Crystal, Symmetry, Functional, Reflection dip wavelength λ_dip [nm], dip reflectivity R_dip [%]
La5Ag4Au, P4/mmm, r²SCAN, 610, 51
LaGaSi, P3m1, r²SCAN, 480, 40
TaPt14Cu, P4/mmm, r²SCAN, 740, 68
CaY2Pd9, P4/mmm, r²SCAN, 650, 41
La4AsTe3, Cmmm, r²SCAN+rVV10, 700, 12
CaY3Cu4, R-3m, r²SCAN, 430, 29
SbSe2, P-3m1, r²SCAN+rVV10, 640, 28
Zr2Ir2Al, Immm, r²SCAN, 550, 40
Fe2RhGa, F-43m, r²SCAN, 460, 44
FeNi, P-6m2, r²SCAN, 540, 55
SrLaNi2Sb2, P-3m1, r²SCAN, 410, 29
Mn2Rh4GaGe, R-3m, r²SCAN, 400, 38